[r²SCAN+rVV10//rev-vdW-DF2] gaseous Al(tmeda)H3 in the saturated vapor over solid Al(tmeda)H3, chain structure, space group P21/c, 4 formula units per primitive cell (remark: the same calculation in rev-vdW-DF2 missed its lab check on differences between like compounds; melting and decomposition are ignored): yi at T_sat(1 Torr) = 1
[ωB97M-V/SMD//B3LYP-D4] Ge–Ge bond-breaking reaction of N(CH3)4⁺/OH⁻ with GeH2(GeH3)-GeH3, a cluster model for germanium, in water, direct reaction with 1 M pre-associated etchant without forming an adduct, 3 extra explicit solvent waters (remark: this method missed its lab check; the change with temperature is unreliable; ωB97M-V's barriers for Ge and SiGe are far above those from measured etch rates): free energy of activation ΔG_act (80 °C, max. rise from reactants or any prior minimum) = 110.5 kJ mol⁻¹, log10 of the Eyring rate constant per bond (s⁻¹) at 80 °C and 1 M preassociated etchant = -3.5
[scalar-relativistic r²SCAN] pair of neutral Cd and Cs atoms in vacuum, lowest electronic state obtained, classical binary collision, repulsive part of the potential only, cadmium on cesium at rest, incident energy in the lab frame (remark: not checked against measurements): nuclear stopping power per unit atomic number density at 185 eV = 523 eV Å², nuclear stopping power per unit atomic number density at 554 eV = 1000 eV Å², nuclear stopping power per unit atomic number density at 1846 eV = 1910 eV Å², nuclear stopping power per unit atomic number density at 5537 eV = 3070 eV Å²
[r²SCAN] amorphous InGaZnO_x (In/Ga/Zn molar ratio 5/1/3), O atom (bonded to 3 In; 3.09 Å from the defect) at interstitial H (charge +1; as a hydroxyl; nearest metals In at 2.5 Å, In at 2.5 Å, In at 3.0 Å, In at 3.0 Å and In at 3.0 Å) (remark: not checked against measurements; a learned potential made the glass; without the cell's charged background, about 0.2 eV higher per unit of positive charge; with the core hole its sign may differ): ΔEB(O 1s, initial state) with respect to the pristine-film O average = -0.17 eV, initial-state ΔBE(O 1s) vs. the same atom without the defect = -0.01 eV
[r²SCAN] amorphous InGaZnO4 (cooled at 270 K/ps), O atom (bonded to 2 In and 1 Ga; 3.74 Å from the defect) at an O vacancy holding two H (charge +2; as one H on metal and a hydroxyl; the missing O was bonded to 1 In, 1 Ga and 2 Zn; nearest metals Ga at 1.8 Å, Zn at 2.1 Å, In at 2.3 Å, Zn at 2.5 Å and Zn at 3.3 Å) (remark: not checked against measurements; a learned potential made the glass; without the cell's charged background, about 0.2 eV higher per unit of positive charge; with the core hole its sign may differ): ΔEB(O 1s, initial state) with respect to the pristine-film O average = 0.24 eV, initial-state ΔBE(O 1s) vs. the same atom without the defect = 0.03 eV
[PW6B95-D3(BJ)//ωB97X-D3(BJ)] reactant complex of the gas-phase reaction Al(CH3CH(CH3)O)(CH3)2 + Si(OCH3)(OSiH3)3 → Al(CH3CH(CH3)O)(CH3O)(CH3) + Si(CH3)(OSiH3)3, singlet; second reactant: a molecular model of a methoxy group; surface modeled: silica (remark: not checked against measurements): enthalpy change from the free reactants at 298 K = -108.9 kJ mol⁻¹
[r²SCAN ΔSCF on r²SCAN+rVV10 geometries] adsorbate-free Cu(111), Ta atom (bonded to 5 F, and to Cu of the surface) of intact adsorbed TaF5, θ = 1.14 nm⁻² (remark: not checked against measurements; less sure for a transition metal in a compound): Ta 4f7/2 binding energy shift relative to Ta bonded to 5 F in gas-phase TaF5, with the work function of the adsorbate-free surface added = -4.28 eV, initial-state component of the Ta 4f7/2 XPS chemical shift with respect to Ta coordinated by 5 F in gaseous TaF5, after addition of the adsorbate-free substrate's work function = -0.41 eV, final-state (FS) term of the Ta 4f7/2 CLS (ref. Ta bound to 5 F in TaF5 gas, adsorbate-free surface WF added) = -3.87 eV
[r²SCAN] wurtzite GaN with Li on 12.5% of the cation sites and Nb on 12.5% of the cation sites, stress-free, one quasi-random Ga36Li6Nb6N48 cell (remark: not checked against measurements): a-axis length = 3.253 Å, c-axis lattice constant = 5.112 Å
[RPBE//rev-vdW-DF2] Al–Cl bond cleavage in Al(CH3CH(CH2)CH3)Cl* to give Al(CH3CH(CH2)CH3)* and Cl* on Al-terminated RuAl(100) (remark: this method puts whole depositions too far uphill): reaction energy E_rxn, non-interacting separate adsorbates = 0.38 eV
[ωB97M-V with measured sublimation enthalpies] reaction Mo(N(CH3)2)4(g) + 2 SiH(CH3)3(g) → Mo(s) + 2 Si(CH3)3(N(CH3)2)(g) + 2 HN(CH3)2(g) (remark: this method missed its lab check): heat of reaction at 298 K (ΔH) = -3.40 eV
[LDA] anatase-type TiO2 with Hf occupying 1 of the Ti sites in 16 formula units, fully relaxed, P-4m2, axes of the ideal anatase cell, a ≤ b (remark: not checked against measurements): unit-cell dimension a = 3.755 Å, b-axis lattice constant = 3.755 Å, c lattice parameter = 9.539 Å, volume per formula unit = 33.63 Å³
[HSE06-D3(BJ)//r²SCAN+rVV10] hydroxylated m-HfO2(-111) with 2.3 terminal and 2.3 bridging OH groups per nm², reaction O-H* + HfCp2Me2 → O-Hf(C5H5)2Me* + CH4 (first ligand exchange), lateral cell area of 1.31 nm² (remark: r2SCAN+rVV10 missed its lab check on barriers): activation energy from the adsorbed state = 0.40 eV, energy of the transition state above the separated reactants = -0.98 eV, Ea,rev (from adsorbed products) = 2.12 eV, Ea,overall incl. desorption (largest energy increase from any state to a later one) = 0.40 eV
[r²SCAN+rVV10 on rescaled rev-vdW-DF2 geometries] one P atom filling a monovacancy 1.8 Å beneath the Rh(100) surface (remark: the same calculation in rev-vdW-DF2 missed its lab check on pure metals; metastable, as the impurity lies lower away from the site): substitution energy E_sub with PH3 gas minus 3/2 H2 as the P reservoir and solid Rh as the Rh reservoir = -0.75 eV, segregation energy relative to the equivalent site 3.7 Å below the surface (negative if this site is favored) = -0.51 eV
[HSE06 ΔSCF] SiO2 on Si0.75Ge0.25(110) strained to Si, Si atom (bonded to 2 O at 1.61 to 1.62 Å and 2 Si at 2.31 to 2.35 Å; bonded to the added O; 0.8 Å into the Si0.75Ge0.25 from the interface) at interstitial O (charge 0; 0.3 Å into the Si0.75Ge0.25 from the interface) in a stack (remark: atoms' shifts narrowly missed their lab check; one small model of the interface; the frozen core made Si's shifts 12% too large in test molecules): Si 2p BE shift (reference: mean line position inside defect-free Si0.75Ge0.25) = 1.50 eV
[ωB97M-V/SMD//B3LYP-D4] first activated complex in the rupture of the Zr-O bond of the ZrO2 model cluster Zr(OH)3-OZr(OH)3 by the combined action of HF and H3O⁺ in aqueous medium, 3 further explicit waters, etchant at 1 mol/L, its parts already together, a path on which the metal first binds the new group; at this point: Zr-F forms: WBI of the Zr–O bond to the leaving group = 0.52, IAO partial charge of the central Zr = 1.82 e, IAO charge q(O) of the leaving atom = -0.81 e, Wiberg bond index of the forming Zr–F bond = 0.06
[harmonic transition-state theory on optB88-vdW//rev-vdW-DF2] IrO(Me-amd)* → IrO* + Me-amd* over Ir(111), Me-amd: N,N'-dimethylacetamidinate (remark: the same calculation in rev-vdW-DF2 missed its lab check on barriers): log10 kf(200 °C) in s⁻¹ = 11.7, log10 kf(300 °C) in s⁻¹ = 11.9, log10 kf(400 °C) in s⁻¹ = 12.0, log10 of the backward rate constant in site⁻¹ s⁻¹ at 300 °C and unit coverages = 7.4